Simulation summary

According to MACE-MPA-0 (machine-learned potential), MoAu3 [R-3m, #166] has a bulk modulus of 150 GPa. At the PET-MAD-S 1.6 (machine-learned potential) level, ordered Ti2Mg0.25Cd0.75 [C2/m, #12] shows a bulk modulus of 92 GPa. At the PET-OMat-S (machine-learned potential) level, InAl2P2N [I-4m2, #119] shows a bulk modulus of 92 GPa. At the PET-MAD-S 1.6 (machine-learned potential) level, Au3Cu5 [Cmmm, #65] shows a bulk modulus of 138 GPa. According to HISS, Na2SrSiO4 [I-42m] has a bulk modulus of 82 GPa. At the PET-OMAD-S (machine-learned potential) level, CdAl4As4Te [R3m] shows a bulk modulus of 61 GPa. According to HSE06+D3(BJ), ordered ScSi0.5Ge0.5S3 [R3, #146] has a bulk modulus of 42 GPa. At the LDA level, Al4PBiSb2 [P-4m2, #115] shows a bulk modulus of 60 GPa. At the SevenNet-l3i5 (machine-learned potential) level, Ir6Zn3AlGa2 [Immm, #71] shows a bulk modulus of 204 GPa. According to PET-MAD-S 1.6 (machine-learned potential), Mg2Y2ZnAu3 [I4mm, #107] has a bulk modulus of 70 GPa. According to PBEsol, TaMoPt2 [Cmmm, #65] has a bulk modulus of 286 GPa. At the PET-MAD-S 1.6 (machine-learned potential) level, La2Ti4PdRh3 [Amm2, #38] shows a bulk modulus of 102 GPa. At the PBEsol level, CsKAg2Te2 [P-3m1] shows a bulk modulus of 27 GPa. According to MACE-MPA-0 (machine-learned potential), La3Y3Au4Zn2 [I4/mmm, #139] has a bulk modulus of 64 GPa. In experiments on Al (Fm-3m), the bulk modulus is 76 GPa (polycrystal, average value). According to LDA, Al [Fm-3m] has a bulk modulus of 83 GPa. At the r2SCAN level, TiSiO4 [Cmmm, #65] shows a bulk modulus of 269 GPa.